Mn2N (P63/mmc): theory against experiment

### Lattice constant a
| source | value | notes |
|---|---|---|
| experiment | 2.83 Å | ζ, hP3 |
| r2SCAN meta-GGA | 2.606 Å | calculated |

### Lattice constant c
| source | value | notes |
|---|---|---|
| experiment | 4.529 Å | hcp |
| r2SCAN meta-GGA | 8.76 Å | calculated |